Computed values

Q: What does GGA-PBEsol give for Ge7 Sn1 (space group Cm)?
A: The a is 13.56 Å, the length of lattice vector b is 4.087 Å, the lattice constant c is 7.095 Å, the ρ is 5.378 g/cm³, the average nearest-neighbour interatomic distance is 2.472 Å and the angle between the a and c axes of the conventional cell is 99.97 degrees.

Task: estimate the SevenNet-0 (machine-learned potential) result for Ca2 O6 Sn1 Ti1 (space group P4/mmm).
Answer: wavenumber of the lowest-lying optical phonon at the Brillouin zone centre (negative if imaginary) -209.9 1/cm

Task: estimate the GGA-PBE result for BAl3P2As2 (space group Pmm2) (remark: doubtful).
Answer: orientationally averaged electronic relative permittivity ε_r,∞ 9.802 and n_∞ (orientational average) 3.131

Q: What does LDA give for Pt1 Ru3 (space group P-6m2)?
A: The DOS near E_F (about ±0.2 eV) is 1.024 states/eV per atom.